Within transition-state theory with Eckart tunneling on PW6B95-D3(BJ)//ωB97X-D3(BJ), the gas-phase protolysis Rh(C2H4)2Cp + HCl → Rh(C2H4)2Cl + CpH (remark: the same calculation in ωB97M-V missed its lab check on rates; a lower saddle may exist) is found to have a log10 of the bimolecular rate constant in cm³/(molecule·s) at 100 °C (high-pressure limit) of -27.2, a log10 of the bimolecular rate constant in cm³/(molecule·s) at 200 °C (high-pressure limit) of -24.3, a log10 of the bimolecular rate constant in cm³/(molecule·s) at 300 °C (high-pressure limit) of -22.4 and a log10 of the bimolecular rate constant in cm³/(molecule·s) at 400 °C (high-pressure limit) of -21.0.
O_i in wurtzite zinc oxide (space group P63mc, no. 186) (charge 0, C1 but nearly Cs symmetry, local vibrational mode: the 2nd highest of 4, mostly of atoms other than the defect's O) was studied in RPBE at r2SCAN's lattice (remark: its lab check passed, but had no case like this; may lie within the host's longitudinal optical band), where its harmonic vibrational frequency equals 601 cm-1.
the gas-phase dissociative ionization e⁻ + MoCpH(CO)2 → MoCpH(CO)⁺ + CO + 2 e⁻ was studied in ωB97M-V//ωB97X-D3(BJ) (remark: not checked against measurements; far from the other functionals; a ground state's spin is unsure), where its 0 K thermochemical limit for the reaction equals 8.57 eV.
Within r2SCAN+rVV10, a surface Al atom (bonded to 6 Ni and 4 Al, and to Zn of the adsorbate; level with the adsorbate-free surface's top heavy atom; one of 2 alike) beside intact adsorbed ZnMe2 on bare NiAl(110) (coverage 1.08 per nm²) (remark: at best metastable, as a reacted form is lower) is found to have a shortest Al–Ni bond length of 2.49 Å, a longest Al–Ni bond length of 2.59 Å, a shortest Al–Al bond of 2.85 Å, a longest Al-Al bond distance of 2.93 Å and an Al–Zn bond length to the adsorbate of 2.69 Å.
Within r2SCAN+rVV10, a Cl atom (in Cl4Mo; bonded to Mo, and to Al of the surface; Cl-Mo 2.55 Å, Cl-surface Al 2.23 Å) of the adsorbed product of the step MoCl5 → MoCl4* + Cl* on bare α-Al2O3(0001) (coverage 0.73 per nm²) (remark: the product may have lower forms) is found to have a height above the topmost non-hydrogen atom of the adsorbate-free surface of 2.5 Å.
the gas-phase ion-pair formation e⁻ + InH3(SMe2) → InH3⁻ + Me2S⁺ + e⁻ was studied in PBE0-D3(BJ)//ωB97X-D3(BJ) (remark: not checked against measurements), where its 0 K thermochemical limit for the reaction equals 8.54 eV.
Within rev-vdW-DF2, CH2CHC(O)CHCHCCH adsorbed on Mo(110) (remark: this method missed its lab check on binding energies) is found to have an adsorption free energy in the harmonic approximation at 200 °C and 10 Pa of -5.66 eV, an adsorption free energy in the harmonic approximation at 300 °C and 10 Pa of -5.30 eV and an adsorption free energy in the harmonic approximation at 400 °C and 10 Pa of -4.94 eV.
Within HSE06-D3(BJ)//r2SCAN+rVV10, the reaction [C4H12NSi]H* + MoCl5 → [C4H12NSi]MoCl4* + HCl at a full inhibitor layer of bis(dimethylamino)dimethylsilane (bound by SiMe2(NMe2)2 + 2 H* → SiC4H13N* + C2H7N; 2.0 per nm²), less one molecule per cell, on native oxide of tungsten, modeled as amorphous WO3 with 4.1 OH per nm² (1.46 nm² cell) (remark: not checked against measurements; one patch of a glass that a learned potential made) is found to have an E(adsorbed products) − E(separated reactants) of 0.90 eV and an E(separated products) − E(separated reactants) of 1.50 eV.
Within B2GP-PLYP-D3(BJ)//ωB97X-D3(BJ), gaseous SiHMeCl (name: chlorohydrido(methyl)silicon) (remark: not checked against measurements) is found to have a vertical ionization energy of 8.27 eV, an ionization energy (adiabatic) of 7.19 eV, an electron affinity at the fixed neutral geometry of 0.78 eV and an anion VDE of 2.21 eV.
A Zn atom (bonded to 5 O; 3.56 Å from the defect) at an O vacancy holding one H (charge +1; as H on metal; the missing O was bonded to 3 In and 1 Zn; nearest metals In at 2.0 Å, In at 2.3 Å, In at 2.5 Å, Zn at 2.6 Å and Zn at 2.6 Å) in a-InZnO (In:Zn = 1:1) was studied in HSE06 on r2SCAN geometries (remark: such values missed their lab check; a learned potential made the glass; the sign means little, as η is near 1), where its ⁶⁷Zn quadrupolar coupling constant C_Q equals -11.0 MHz.
polar orthorhombic (Pca21) HfO2 with Mo on 6.25% of the cation sites and compensating vacancies on 3.12% of the cation sites (stress-free, one quasi-random Hf29Mo2O64 cell, uniform polarization reversal through the tetragonal structure) was studied in r²SCAN (remark: the same calculation in r2SCAN+rVV10 missed its lab check; the tetragonal structure is distorted; real films switch at far lower fields), where its intrinsic coercive field for forward switching, from the steepest slope of the energy path equals 17.3 MV/cm and its intrinsic switching field from the maximum slope of the energy path, backward equals 11.0 MV/cm.
the aqueous cleavage of the Si-N bond of Si(NHSiH3)(NH2)2-NH2 (a cluster model of silicon nitride) by acid hydrolysis with H3O⁺ (3 further explicit waters, etchant at 1 mol/L, associative path) was studied in LC-ωPBE-D3(BJ)/SMD//B3LYP-D4 (remark: this method missed its lab check; the change with temperature is unreliable; ωB97M-V's Si-N barriers are far below those from measured etch rates), where its log₁₀(k_TST/s⁻¹) per bond (80 °C, [etchant] = 1 M) equals 8.7 and its log₁₀(k_TST/s⁻¹) per bond (160 °C, [etchant] = 1 M) equals 9.5.
A Ga atom (bonded to 4 O at 1.82 to 1.90 Å) in amorphous InGaZnO4 of low density (5.24 g/cm³) (defect-free, quenched sample 7) was studied in HSE06 on r2SCAN geometries (remark: such values missed their lab check; a learned potential made the glass), where its ⁷¹Ga quadrupolar coupling constant C_Q equals 20.5 MHz.
A Ga atom (bonded to 4 O; 3.57 Å from the defect) at interstitial H (charge +1; as a hydroxyl; nearest metals Ga at 2.3 Å, Zn at 2.5 Å, Zn at 2.9 Å, In at 3.0 Å and In at 3.1 Å) in amorphous phase of In-Ga-Zn-O with 2:2:1 cation stoichiometry was studied in r²SCAN (remark: such values missed their lab check; a learned potential made the glass), where its ⁷¹Ga quadrupolar coupling constant C_Q equals -12.2 MHz and its η (EFG) equals 0.50.
Within PBE0-D3(BJ)//ωB97X-D3(BJ), the gas-phase dissociative ionization e⁻ + NHCl2 → NHCl⁺ + Cl + 2 e⁻ (remark: not checked against measurements; a ground state's spin is unsure) is found to have a 0 K thermochemical limit for the reaction of 12.35 eV.
Within CCSD(T)//ωB97X-D3(BJ), dissociative ionization of gaseous TaOI2 into TaI2 + O⁺ + 2 e⁻ by electron impact (remark: not checked against measurements; a large triples correction; a ground state's spin is unsure) is found to have a 0 K thermochemical limit for the reaction of 21.71 eV.
The initial uptake of tetrakis(ethylmethylamido)hafnium after the inhibitor (dimethylamino)trimethylsilane (100 Pa; a full layer wherever it stays) on bare Cu(111) vs. a-SiO2 (4.1 OH/nm²) (precursor at 10 Pa) was studied in transition-state theory on r2SCAN+rVV10 (no better than guessing on published processes) (remark: this method missed its lab check on sticking probabilities; first steps on ideal surfaces, not a film's selectivity; one patch of a glass that a learned potential made; the slab has a lower form; this approach missed its lab check on selectivity; uptake on Cu(111) may be too high; uptake on SiO2 may be too high), where its decadic logarithm of the uptake rate ratio r(Cu(111))/r(SiO2) at 150 °C equals 26.0 and its decadic logarithm of the uptake rate ratio r(Cu(111))/r(SiO2) at 250 °C equals 23.3.
calcium substituting for aluminum at the 180-degree domain wall on (10-10) in wurtzite AlN (the zigzag inversion boundary IDB*, charge -1, one defect per 185 Å² of wall) was studied in r2SCAN+rVV10, where its shortest bond distance around Ca at the energetically preferred domain-wall site equals 2.17 Å, its Bader charge on Ca at the lowest-energy domain-wall site equals 1.41 e, its distance from Ca to its nearest bonded neighbor in the preferred domain equals 2.19 Å and its AIM charge of Ca (Bader partitioning) in the domain of lowest energy equals 1.41 e.
a ferroelectric o-phase (Pca21) Hf0.5Zr0.5O2 (001) layer between two grounded Ti-terminated TiN (111) contacts (8 cation planes thick, ordered alloy, rock-salt TiN strained to fit the film, abrupt single-domain model, polarization counted from cubic fluorite, with 1/6 O added for each outermost cation at its top interface, polarized toward the top interface, planes counted from the interface that the polarization points away from) was studied in r2SCAN+rVV10 (remark: not checked against measurements), where its DOS(E_F) of cation plane 1 equals 0.24 per eV per cation, its DOS(E_F) of cation plane 2 equals 0.012 per eV per cation, its DOS(E_F) of cation plane 3 equals 0.0017 per eV per cation, its DOS(E_F) of cation plane 4 equals 0.00019 per eV per cation, its DOS(E_F) of cation plane 5 equals 0.00032 per eV per cation and its DOS(E_F) of cation plane 6 equals 0.0049 per eV per cation.
a 3-layer stack of BN in Ab Ba Ab stacking (sites lettered from the bottom, anions in capitals) was studied in r2SCAN+rVV10 (remark: not checked against measurements), where its vacuum-aligned VBM (upper-side vacuum as zero, at 0.93 of the Γ-to-K path) equals -6.081 eV, its layer-projected weight of the valence band maximum (VBM) on layer 1 from the bottom equals 28 %, its layer-projected weight of the valence band maximum (VBM) on layer 2 from the bottom equals 44 %, its layer-projected weight of the valence band maximum (VBM) on layer 3 from the bottom equals 28 %, its conduction band minimum at M relative to the top vacuum level equals -1.129 eV and its proportion of the conduction-band-edge state localised in layer 1 from the bottom equals 23 %.
Within r2SCAN+rVV10, an inhibitor layer of HCOOH (bound by HCOOH → CHO2* + ½ H2) on clean W(110) (1.48 nm² cell, 0.7 molecules per nm²) is found to have an E_vac − E_F of 4.60 eV.
One H2 molecule in non-crystalline SiOₓ of composition x = 1.75 (Si40O70 cell) (at one cell's bottleneck, in a ring of 7 Si and 5 O atoms, centred 1.91 Å from the nearest atom of the undisturbed glass, closest contact H to O 2.19 Å) was studied in PBE0-D3(BJ) on r2SCAN+rVV10 geometries (remark: not checked against measurements; the glass is a bond-switching model), where its activation energy for permeation, from the gas phase to the top of the easiest path through the glass equals 0.54 eV and its overall diffusion barrier along the optimal minimum-energy path (MEP) through the glass, referenced to the lowest-energy site equals 0.70 eV.
The reaction Al-N + NH3 → Al-NH2 + H-N of one molecule with one Al-N bond in AlN in non-crystalline form (at one 1.9 Å bond picked as typical, with the attacked Al bonded to 4 N, and the leaving N to 4 Al at angles of 112°, 116° and 121° to the bond) was studied in r2SCAN on r2SCAN+rVV10 geometries (remark: not checked against measurements; a learned potential made the glass; other bonds change too; the search is unsure in glasses with a metal), where its pre-reactive complex energy relative to the separated reactants (free molecule and empty glass) equals 4.35 eV.
Within r2SCAN with HSE06 band edges, Br on N's site in InAl7N8 (space group Cm) (an ordered alloy, on the 2a site with 4 Al neighbours at a mean 1.94 Å) (remark: a lower state may be missing; a further charge may be stable) is found to have a highest stable charge state of 2 e and a lowest stable defect charge state of 1 e.